Calculated properties

Formula, Symmetry, System, Method, Remark, Result
Cp adsorbed on Ni(111), -, -, RPBE//rev-vdW-DF2, the same calculation in rev-vdW-DF2 missed its lab check, formation energy ΔEf with respect to gaseous CH4 and H2 6.11 eV
"silanol-terminated SiO2(101) in the α-cristobalite structure, αOH = 4.9 OH/nm² (single silanols only)", -, "reaction O-Sn(NMe2)3* + NH2 → O-Sn(NMe2)2(NMeCH2)* + NH3 (hydrogen abstraction by a radical; following O-H* + Sn(NMe2)4 → O-Sn(NMe2)3* + HNMe2; the grafted Sn is bonded to one O of the surface), 1.63 nm² cell", ωB97M-V//r2SCAN+rVV10 with a CCSD(T) cluster correction, not checked against measurements; a lower path may exist; depends on whether the radical takes a hydrogen bond, Ea from the adsorbed state 0.12 eV; TS energy vs. separated reactants 0.13 eV; reverse activation energy from the adsorbed products 1.40 eV; overall energy barrier including desorption (largest rise from any state to a later one) 0.52 eV
HfO2 (polar orthorhombic Pca2₁) doped with Al on 6.25% of the cation sublattice and charge-balanced by vacancies on 1.56% of O sites, -, "(001) film at -2% biaxial strain, one quasi-random Hf30Al2O63 cell, lowest unconstrained path found for polarization reversal in 32 formula units", HSE06 on r2SCAN+rVV10 geometries, not checked against measurements; the path passes a structure below both polar states, energy barrier for polarization reversal 38.8 meV per formula unit
amorphous In-Ga-Zn-O (In:Ga:Zn = 2:3:1), -, "O atom (bonded to 3 Ga; 2.97 Å from the defect) at interstitial H (charge -1; as a hydroxyl; nearest metals Ga at 2.5 Å, In at 2.5 Å, Ga at 2.6 Å, Ga at 3.0 Å and Ga at 3.0 Å)", LAK on r2SCAN geometries, "such values missed their lab check; a learned potential made the glass; it may ionize in a larger cell; metals trap two of the electrons, and in HSE06 such forms are almost never as stable as charge +1", ¹⁷O QCC (C_Q) 5.67 MHz
"aqueous conversion of [Ce(C2H3O2)2(H2O)6]⁺ (capped square antiprismatic, doublet, ligand bound by 3 carboxyl O) to [Ce(C2H3O2)2(H2O)6]⁺ (bicapped square antiprismatic, doublet, ligand bound by 4 carboxyl O)", -, "ligand, in any protonation state: acetate", ωB97M-V/SMD//B3LYP-D4 with no outer waters, not checked against measurements, standard Gibbs free energy change at 25 °C 6.6 kJ/mol
two-atom system of uncharged C and Sr in free space, -, lowest electronic state found, scalar-relativistic r2SCAN, -, highest occupied one-electron energy level at an internuclear separation of 0.9 Å -5.11 eV; highest occupied one-electron energy level at an internuclear separation of 1 Å -5.02 eV; highest occupied one-electron energy level at an internuclear separation of 1.1 Å -4.86 eV; highest occupied one-electron energy level at an internuclear separation of 1.2 Å -4.60 eV; highest occupied one-electron energy level at an internuclear separation of 1.3 Å -4.25 eV; highest occupied one-electron energy level at an internuclear separation of 1.4 Å -3.89 eV
4H-SiC, "P6_3mc, no. 186", "native carbon interstitial (C_{i}), 4H polytype, charge 0, Cs symmetry, atom: the defect's C, with 1 C and 2 Si as neighbours", r2SCAN meta-GGA, the ground state's spin is unsure, Einstein frequency along the stiffest axis (all other atoms fixed) 1084 cm⁻¹; single-atom vibrational frequency along the axis of intermediate stiffness with all other atoms frozen 932 cm⁻¹; single-atom vibrational frequency in the softest direction with all other atoms frozen 335 cm⁻¹
Cl interstitial in low-density amorphous InGaZnO4 (4.75 g/cm³), -, "at a site where it rests at charge -1 as a chloride ion, with Cl bonded to Zn at 2.25 Å, Zn at 2.67 Å, Fermi level at the conduction band minimum, against ½Cl2", HISS, a learned potential made the glass; not checked against measurements; one site in one model, defect formation energy E^f[X^q] for q = -1 -2.72 eV
the Al adatom on Al-terminated D022 Al3Nb(001), -, "ideal cut, lowest-energy termination", r2SCAN meta-GGA, not checked against measurements; this ideal face wouldn't be stable in equilibrium, ν_HTST 1.8 THz; absolute value of the imaginary phonon frequency of the saddle-point configuration 0.3 THz
Mo(CO)6 on NH-precovered Mo(110) (9.1 NH/nm²), -, 1.75 nm² cell, r2SCAN+rVV10//rev-vdW-DF2, the same calculation in rev-vdW-DF2 missed its lab check on clean surfaces, "adsorption energy, with more negative values meaning stronger binding -4.53 eV; adsorption energy difference from the bare surface (positive if weaker) 0.73 eV"
substitutional chlorine impurity (Cl_O) in an amorphous oxide of In and Zn in the atomic ratio 5:1, -, "at an O site originally bonded to In at 2.09 Å, In at 2.10 Å, In at 2.16 Å, Fermi level at the conduction band minimum, against ½Cl2 and ½O2", HSE06 (relaxed in HSE06), a learned potential made the glass; not checked against measurements; one site in one model; may include the glass's own relaxation; includes a lasting rearrangement of the glass, defect formation energy E^f[X^q] for q = +1 1.20 eV
a free-standing (10-10) film of 5 cation layers cut from wurtzite (P63mc) GaN, -, bare, r2SCAN+rVV10, not checked against measurements, mean surface M–(μ_3-N) bond distance 1.86 angstrom; Bader partial charge averaged over surface nitrogen atoms bridging 3 cations -1.54 e; mean surface M–(μ_4-N) bond distance 1.94 angstrom; Bader partial charge averaged over surface nitrogen atoms bridging 4 cations -1.59 e
atomic H adsorbed on Ru(0001) precovered with 1.3 PhEt per nm², -, "1.59 nm² cell, PhEt: ethylbenzene", RPBE//rev-vdW-DF2, the same calculation in rev-vdW-DF2 missed its lab check on clean surfaces, formation energy E_f with respect to gaseous H2 -0.44 eV
"a stack of WSe2, MoSe2 and WSe2 (bottom to top) in AbA BcB AbA stacking", -, "sites lettered from the bottom, anions in capitals, strained to a common lattice", rev-vdW-DF2 with spin-orbit coupling, not checked against measurements, valence band maximum at the K point with respect to the top-surface vacuum level -5.088 eV; fraction of the VBM probability density in layer 1 from the bottom 50 %; fraction of the VBM probability density in layer 2 from the bottom 0.00 %; fraction of the VBM probability density in layer 3 from the bottom 50 %; E_CBM(0.56 Γ→K) − E_vac (top side) -4.101 eV; projected weight of the lowest-energy conduction band state on layer 1 from the bottom 24 %
the gas-phase ion-pair formation e⁻ + MgCp(NCO) → MgCp⁺ + NCO⁻ + e⁻, -, -, B2GP-PLYP-D3(BJ)//ωB97X-D3(BJ), not checked against measurements, thermodynamic threshold (T = 0 K) 7.95 eV
Al2O3 (amorphous) contacted on both sides by TiN(001), -, O atom (bonded to 3 Al at 1.76 to 1.92 Å; 4.1 Å into the amorphous Al2O3 from the electrode's outer plane) in a stack, PBEsol ΔSCF on r2SCAN geometries, "atoms' shifts narrowly missed their lab check; one small model of the interface; the stack has a lower, rebuilt form; the shift's zero is unsure by a few tenths of an eV", O 1s XPS chemical shift referenced to the average binding energy of amorphous Al2O3 sites 3 to 5.5 Å from the metal -0.46 eV; initial-state contribution to the O 1s core-level shift relative to the mean line in the amorphous Al2O3 at 3 to 5.5 Å from the metal -0.33 eV; electronic relaxation contribution to the O 1s BE shift vs. the average over oxygen atoms 3 to 5.5 Å from the metal in amorphous Al2O3 -0.13 eV
"GeH2(GeH3)-H + CH3CO3H reaction (Ge–H oxidation in water, Ge cluster model)", -, "3 further explicit waters, etchant at 1 mol/L, one-step oxidation", LC-ωPBE-D3(BJ)/SMD//B3LYP-D4, "this method missed its lab check; B3LYP-D4 and ωB97M-V disagree, so the saddle may be misplaced; ωB97M-V's barriers for Ge and SiGe are far above those from measured etch rates", maximum Gibbs energy rise from the reactants or any minimum to a later transition state at 25 °C 149.3 kJ/mol; base-10 logarithm of the per-bond Eyring rate in s⁻¹ at 25 °C and an etchant concentration of 1 mol L⁻¹ -13.4
amorphous In-Ga-Zn oxide (In:Ga:Zn = 1:3:2), -, "Ga atom (bonded to 4 O at 1.82 to 1.89 Å) (the lower in coupling of 2 such), defect-free, quenched sample 2", r2SCAN meta-GGA, "such values missed their lab check; a learned potential made the glass; the sign means little, as η is near 1", ⁷¹Ga NMR quadrupolar coupling parameter C_Q 9.8 MHz; asymmetry parameter η of the electric field gradient tensor 0.91
the reaction SiCl2F* → SiClF* + Cl* on Si-terminated NbSi2(10-12), -, -, RPBE//rev-vdW-DF2, not checked against measurements, "surface reaction energy ΔE, each adsorbate in its own cell -0.38 eV"
"freestanding ZrO2 membrane with (110) faces and 6 cation layers, derived from the tetragonal P42/nmc polymorph", -, "indexed on a 3.6 × 3.6 × 5.2 Å cell, at -3% biaxial strain, bare", PBEsol on r2SCAN+rVV10 geometries, not checked against measurements, ΔE_bulk of the parent crystal at the same strain vs. the strain-free m-phase (P21/c) 144.4 meV per cation
anatase TiO2, I41/amd, "Fe on Ti's site, in its lowest form at each charge", HSE06 hybrid DFT, the supercell may bias an open shell's anisotropy; not checked against measurements, "dE_f/dε for biaxial strain in the (001) plane, tension positive, q = 0 -61 meV/%; strain derivative of the defect formation energy under uniaxial tension along [100], charge state 0 -24 meV/%"
Hf0.5Zr0.5O2 (polar orthorhombic Pca2₁) doped with Y on 6.25% of the cation sublattice and charge-balanced by vacancies on 1.56% of O sites, -, "(001) film at 0% biaxial strain, one quasi-random Hf15Zr15Y2O63 cell, uniform polarization reversal through the tetragonal structure", DFT-LDA, the same calculation in r2SCAN+rVV10 missed its lab check; real films switch at far lower fields, "intrinsic coercive field from the maximum slope of the switching path, forward 9.8 MV/cm; intrinsic Ec from the steepest slope of the path (backward) 7.4 MV/cm"
one Cu atom on a free-standing trigonal-prismatic (1H) WS2 monolayer missing two adjacent S atoms from its upper face, -, "where it lands from above, in a periodic sheet of 79 atoms", HSE06+rVV10 on r2SCAN+rVV10 geometries, -, E_HOMO vs. vacuum level on the side with the atom -5.20 eV; E_LUMO − E_vac (atom side) -4.42 eV
aqueous-phase scission of the germanium–silicon bond in Ge(GeH3)(SiH3)(OH)-SiH3 (a molecular model for SiGe) by the F⁻ ion, -, "3 further explicit waters, etchant at 1 mol/L, direct path with no adduct", LC-ωPBE-D3(BJ)/SMD//B3LYP-D4, this method missed its lab check, "free energy of the pre-reaction complex with respect to the isolated reactants at 25 °C 28.8 kJ/mol; ΔG(INT) relative to isolated reactants (bond cleaved, new group on central atom, T = 25 °C) 155.5 kJ/mol; ΔG of TS2 vs. separated reactants (H transfer, 25 °C) 154.9 kJ/mol; Gibbs energy ΔG of the post-reactive complex relative to the reactants at infinite separation (25 °C) 45.7 kJ/mol"